{"formula": "CsPbCl3", "sg": "Pm-3m", "case": "on the lattice of CsPbBr3", "xc": "PET-OMat-S (machine-learned potential)", "longitudinal speed of sound in a polycrystal [km/s]": 2.402, "transverse speed of sound in a polycrystal [km/s]": 1.451, "elastic Debye temperature [K]": 136.0, "experimental value": "unstrained CsPbCl3 (cubic perovskite, Pm-3m): longitudinal speed of sound = 2.594 km/s (323 K, isotropic Hill average from single-crystal constants, pulse ultrasonic elastic constants), transverse speed of sound = 1.166 km/s (323 K, isotropic Hill average from single-crystal constants, pulse ultrasonic elastic constants), Debye temperature = 119 K (323 K, from elastic constants, from Hill average velocities, pulse ultrasonic elastic constants)"}
{"formula": "Ni3SO6", "sg": "R3, #146", "xc": "DFT-PBE", "remark": "not the ground state", "mean electron mass [electron masses]": 3.49}
{"formula": "ScSbSeTe2", "sg": "R3m, #160", "xc": "DFT (LDA)", "bulk modulus [GPa]": 46}
{"formula": "FeCo3Pd2", "sg": "P3m1, #156", "xc": "DFT-r2SCAN", "density of states within about 0.4 eV of the Fermi level [states/eV per atom]": 0.796, "spin polarisation near the Fermi level [%]": -56.95, "largest spin moment on one atom [μB]": 3.074}